1. Ag diffusion along the Σ17 (410)[001] symmetric tilt grain boundary in fcc Cu: RPBE (remark: the same calculation in r2SCAN missed its lab check; may depend on the cell's width) E_m(Ag_i) along [001], interstitial or interstitialcy 0.92 eV, E_m(Ag_i) along [1-40], interstitial or interstitialcy 1.70 eV
2. bare TiN(100), reaction GaMe3 → GaMe2* + Me* (dissociative adsorption), 1.16 nm² cell: rev-vdW-DF2//r2SCAN+rVV10 (remark: not checked against measurements; its electronic state is in doubt) adsorption energy prior to reaction, negative for binding -1.21 eV, product energy referenced to the separated reactants -0.51 eV
3. boron-doped amorphous silica (4 B per 15 Si, Si₃₀B₈O₇₂ supercell), one H2O molecule, at one cell's bottleneck, in a ring of 6 Si, 4 B and 10 O atoms, centred 1.55 Å from the nearest atom of the undisturbed glass, closest contact H to O 1.86 Å: rev-vdW-DF2 on r2SCAN+rVV10 geometries (remark: not checked against measurements; the glass is a bond-switching model; a lower path may be missing) permeation barrier (highest point on the lowest-barrier path through the glass, relative to the free gas) 0.29 eV, migration energy E_m (deepest site to the peak of the lowest-barrier path across the glass) 1.08 eV
4. initially clean α-Al₂O₃(1-102) surface with 1.6 O atoms per nm² each replaced by 2 Br, 1.22 nm² cell: RPBE//r2SCAN+rVV10 (remark: a rebuilt layer, which a real surface needn't reach) change in vacuum level on surface modification, aligned to the potential in the slab interior 0.77 eV
5. OH-terminated amorphous InGaZnO₄ (6.9 OH nm⁻²), O atom (in C2H6AlO; bonded to H and Al; accepting an H bond from O) of the adsorbed product of the step O-AlEt2* + H2O → O-AlEt(OH)* + C2H6 (earlier: AlEt3 monomer binds at O-H and loses Et as C2H6), coverage 0.86 per nm²: r2SCAN on r2SCAN+rVV10 geometries (remark: one small patch, and a learned potential made the glass; the surface is metastable, as it has a lower form; the product may have lower forms) ground-state QTAIM charge of O -1.46 e, Bader atomic charge q(O) in the core-hole final state, hole charge counted -0.87 e, adsorbate Bader electron gain in the core-hole state (overstates charge transfer) 0.15
6. KNbO₃(001) thin-film capacitor (polar tetragonal P4mm phase) with TiN(001) electrodes at zero bias (short circuit), 16 cation planes thick, ending in NbO2 below and KO above, rock-salt TiN strained to fit the film, started as one domain, polarized away from the top interface: PBEsol on r2SCAN+rVV10 geometries (remark: not checked against measurements; the electrode is strained by up to 6.0%; sensitive to the k-mesh; carriers spilled into the film in r2SCAN+rVV10, so barriers and fields reflect a pinned band edge, not the interface) through-thickness electric field in the film (positive along P, negative against it) 0.3 MV/cm
7. AlN, iron replacing aluminum, charge -1, spin 2, about Cs symmetry, nucleus: Al with 4 N at 1.84 to 1.91 Å, 3.13 Å from the atom with the most spin, mean of 2 alike: HSE06 (remark: the isotropic part lacks core polarization) isotropic ²⁷Al HFCC 1.54 MHz, axial part b of the aluminum-27 hyperfine interaction (A∥ = A_iso + 2b) 0.59 MHz
8. amorphous mixed oxide of indium, gallium and zinc in the atomic proportions 1:3:2, O atom (bonded to 2 Ga and 1 Zn; 3.64 Å from the defect) at interstitial H (charge -1; as a hydroxyl; nearest metals Ga at 2.4 Å, Ga at 2.7 Å, Ga at 2.7 Å, In at 2.7 Å and In at 2.8 Å): LAK on r2SCAN geometries (remark: such values missed their lab check; a learned potential made the glass; metals trap two of the electrons, and in HSE06 such forms are almost never as stable as charge +1) ¹⁷O quadrupole coupling C_Q (eQV_zz/h) 4.30 MHz
9. gaseous TiH2Cl, name: chlorodihydridotitanium: binary-encounter-Bethe (BEB) theory on G0W0 levels//ωB97X-D3(BJ) (remark: not checked against measurements) peak total electron-impact ionisation cross-section 8.25 Å², electron energy at which the ionization cross section peaks 69 eV
10. CH₂C(O)CHC(CH₂)O(ads) → CH₂C(O)CHC(CH)O(ads) + H(ads) on RuAl(110) with mixed Al/Ru termination: rev-vdW-DF2 (remark: not checked against measurements) Δ_rE for separately adsorbed species -0.18 eV
11. a free-standing (10-10) film of 10 cation layers cut from α (corundum, R-3c) Ga2O3, indexed on a 5.0 × 5.0 × 13.4 Å cell, with 3 HF taken up on each face per 67 Å² cell: r2SCAN+rVV10 (remark: not checked against measurements) average Bader charge per cation in cation layer 1 from each surface, both sides averaged 1.97 e, average Bader charge per cation in cation layer 2 from each surface, both sides averaged 1.97 e, average Bader charge per cation in cation layer 3 from each surface, both sides averaged 1.97 e, average Bader charge per cation in cation layer 4 from each surface, both sides averaged 1.97 e, average Bader charge per cation in cation layer 5 from each surface, both sides averaged 1.98 e
12. dissociation of adsorbed Rh(PF₃) into adsorbed Rh and adsorbed PF₃ on the Rh(111) surface at an initial phosphorus coverage of 6.0 atoms/nm², 1.01 nm² cell: r2SCAN+rVV10//rev-vdW-DF2 (remark: the same calculation in rev-vdW-DF2 missed its lab check on clean surfaces' barriers; the barrier may be too high, as the path starts above the reactants' lowest state; the slab's lower magnetic state isn't used; the clean surface's value is doubtful) coverage-induced shift of the transition-state energy from its clean-surface value, both relative to the gas phase -0.60 eV
13. polar Pca2₁ ZrO₂ with cation-site fractions of 6.25% La and 3.12% W, stress-free, one quasi-random Zr29La2WO64 cell, lowest unconstrained path found for polarization reversal in 32 formula units: PBEsol (remark: not checked against measurements) ferroelectric switching barrier 14.6 meV per formula unit
14. amorphous In-Ga-Zn oxide (In:Ga:Zn = 1:4:1), 12 O atoms (those within 4 Å of the defect) at an O vacancy (charge 0; the missing O was bonded to 3 Ga; nearest metals Ga at 2.2 Å, Ga at 2.3 Å, Ga at 2.3 Å, Zn at 2.8 Å and Ga at 3.1 Å): r2SCAN (remark: not checked against measurements; a learned potential made the glass; includes a lasting rearrangement of the glass) average initial-state O 1s BE shift vs. the same atoms in the defect-free cell -0.04 eV
15. reaction (Cp)* → cyclo[CCHCHCHCH]* + H* on Co/Si-terminated CoSi(100) precovered with 15.4 Si per nm², 1.17 nm² cell: harmonic transition-state theory on r2SCAN+rVV10//rev-vdW-DF2 (remark: the same calculation in rev-vdW-DF2 missed its lab check on clean surfaces' barriers; the surface itself rearranges; the layer rearranges into a higher form than its reference, and a lower one may exist; the slab's lower magnetic state isn't used) base-10 logarithm of the forward reaction rate constant in s⁻¹ at 200 °C -4.0, base-10 logarithm of the forward reaction rate constant in s⁻¹ at 300 °C -0.9, base-10 logarithm of the forward reaction rate constant in s⁻¹ at 400 °C 1.4, log10 of the reverse rate coefficient in s⁻¹ per surface site at 300 °C, for unit coverages of the reacting species 0.2
16. breaking of the Si-O bond of Si(NH₂)₃-OSiH₃ by HF together with HCl in water (silicon oxynitride cluster model), 3 further explicit waters, etchant at 1 mol/L, its parts already together, associative path: r2SCAN-D4/SMD//B3LYP-D4 (remark: this method missed its lab check) G(reactant complex) − G(separated reactants) at 25 °C -41.3 kJ/mol, ΔG of TS1 for Si-F bond formation at 25 °C with respect to the separate reactants -12.2 kJ/mol, Gibbs energy change from the separated reactants to the first intermediate (adduct) at 25 °C -102.7 kJ/mol, G_rel(TS2) at 25 °C (Si–O bond making, isolated reactants = 0) -72.0 kJ/mol, Gibbs free energy of the second intermediate (adduct) relative to the separated reactants at 25 °C -88.6 kJ/mol, Gibbs free energy change for forming the third intermediate (adduct) from the isolated reactants at 25 °C -87.9 kJ/mol
17. interstitial hydrogen near the interface between amorphous La₂O₃ and the underlying amorphous SiO₂, 4.0 Å into the amorphous La2O3 from interface 1, bonded to 1 O at charge +2, bonded to 2 La at charge -1: HSE06 (remark: one site in one model; its depth differs with its charge; this method missed its lab check) isotropic 17O hyperfine parameter at the most spin-polarized atom in charge state +2 -75.3 MHz
18. parallel bilayer WSi₂N₄, AbBcBbA BcCaCcB → AbBcBbA CaAbAaC sliding, under a vertical pressure of 4 GPa, sites lettered from the bottom, anions in capitals: rev-vdW-DF2 (remark: not checked against measurements) lattice constant set equal to that of the freestanding monolayer 2.909 Å, electrostatic potential step change (top − bottom, in vacuum) -526.0 mV, reversible 2D polarisation P_⊥ (half the absolute change in perpendicular dipole moment per unit area) 2.328 pC/m, interlayer shear strength 1041 MPa, 2D elastic stiffness c11 (single layer) 558.6 N/m, 2D elastic stiffness c12 (single layer) 156.1 N/m
19. amorphous mixed oxide of indium, gallium and zinc in the atomic proportions 2:1:2, O atom (bonded to 4 Zn at 1.94 to 2.02 Å), defect-free, quenched sample 5: r2SCAN with semicore states (remark: such values missed their lab check; a learned potential made the glass) ¹⁷O quadrupole coupling C_Q (eQV_zz/h) -1.97 MHz
20. amorphous Ga-Zn oxide (Ga:Zn = 1:1), O atom (bonded to 1 Ga and 3 Zn; 2.65 Å from the defect) at an O vacancy holding one H (charge -1; as H on metal; the missing O was bonded to 2 Ga and 1 Zn; nearest metals Ga at 1.4 Å, Ga at 2.0 Å, Zn at 2.0 Å, Ga at 3.3 Å and Ga at 3.5 Å): r2SCAN (remark: such values missed their lab check; a learned potential made the glass; metals trap two of the electrons; includes a lasting rearrangement of the glass) ¹⁷O quadrupole coupling C_Q (eQV_zz/h) 2.17 MHz, asymmetry η_Q of the quadrupole coupling tensor 0.32
21. In3AlAs4 (P-43m), Re on Al's site, an ordered alloy, with the pure elements as reservoirs: r2SCAN+rVV10 with HSE06 band edges (remark: not checked against measurements) defect formation enthalpy with the Fermi energy at midgap 3.58 eV, favoured charge state with the Fermi energy at the middle of the band gap 1 e
22. freestanding (101)-oriented tetragonal Hf₀.₅Zr₀.₅O₂ (P42/nmc) thin film with a thickness of 6 cation layers, indexed on a 3.6 × 3.6 × 5.2 Å cell, Hf and Zr in alternate planes, bare, doped with 2 In for Hf and 1 O vacancy per 45 Å² cell, dopants in the middle layers: r2SCAN on r2SCAN+rVV10 geometries (remark: not checked against measurements; the doped film is only metastable; includes a rearrangement of a face) solution energy per In from bixbyite-type (C-type) In₂O₃, precipitating monoclinic HfO₂ 0.528 eV per In, magnitude of the doping-induced change in the vacuum-level step 0.33 eV
23. hydroxyl-covered (0001) facet of hexagonal-phase La₂O₃ (10.0 OH/nm²), band of the Hf-O stretch of OH bonded to Hf and two La (mixed with the skeletal bend at La bonded to eight O; bend of OH bonded to three La; one mode per cell) at the reacting site before the step O-H* + O-HfCl3* → (O)2HfCl2* + HCl (earlier: HfCl4 binds at O-H and loses Cl as HCl), 1.2 nm² cell: rev-vdW-DF2 (remark: one of several forms of this termination) mean bond distance of the stretching bonds 2.114 Å
24. pristine Cu₂O (111) facet, C atom (bonded to H, O and 2 C) of intact adsorbed iPrOH, coverage 0.81 per nm²: HSE06 ΔSCF on r2SCAN+rVV10 geometries (remark: its lab check passed, but had no case like this; another termination may be more stable; the surface is metastable, as it has a lower form; includes a rearrangement of the slab; less sure, as electrons probably drifted into a level that the hole pulls down) E_B(C 1s) (adsorbate-free surface E_vac = 0, calibrated to one experimental line) 292.36 eV